Calculated properties

Q: What does r2SCAN give for indium scandium oxide (InSc3O6) in Pm, #6 (at 2 GPa)?
A: The lattice constant a is 5.947 Å, the lattice constant b is 3.438 Å, the lattice constant c is 6.416 Å, the density is 4.602 g/cm³, the mean distance to the nearest neighbour is 2.055 Å and the shortest distance from O to its first shell of neighbours is 1.971 Å.

Task: estimate the PBEsol result for AlGa3N3P in Cm, #8.
Answer: lattice constant a 12.32 Å, lattice constant b 3.331 Å, lattice constant c 5.747 Å, density 4.881 g/cm³, mean distance to the nearest neighbour 1.995 Å and β of the conventional cell 116.9 °

Task: estimate the PBE result for CsAlO2 in Fd-3m (remark: doubtful).
Answer: hole mass (harmonic mean over directions) 1.693 m_e

Task: estimate the LDA result for chromium titanium hafnium nitride (CrTi2HfN4) in P2/m, #10.
Answer: density of states within about 0.2 eV of the Fermi level 0.432 states/eV per atom, spin polarisation near the Fermi level -12.54 % and largest spin moment on one atom 1.305 μB